Calculated properties

Q: What does HISS give for oxygen interstitial close to the amorphous Al$_2$O$_3$/amorphous InGa$_3$Zn$_2$O$_8$ interface (0.9 Å into the amorphous InGa3Zn2O8 from interface 2, bonded to 1 Al + 1 In + 1 O at charge +2, bonded to 1 Ga + 1 In + 1 Zn at charge -2) (remark: one site in one model; a metastable level in HSE06; the glass itself may hold the carrier; includes a wider rearrangement of the stack; the defect moves or rebonds away from this site; not converged with the cell's size; its depth differs with its charge; the same calculation in HSE06 missed its lab check)?
A: The ε(0/-1) − E$_{VBM}$, a-InGa$_3$Zn$_2$O$_8$ is 2.94 eV.

Task: estimate the r2SCAN result for Al on Ga's site with added H near the interface of amorphous HfO2 on amorphous InGa3Zn2O8 (1.1 Å into the amorphous InGa3Zn2O8 from interface 1) (remark: one site in one model; one charge is only metastable; the same calculation in HSE06 missed its lab check).
Answer: ε(+1/-1) − E$_{VBM}$, a-InGa$_3$Zn$_2$O$_8$ 3.15 eV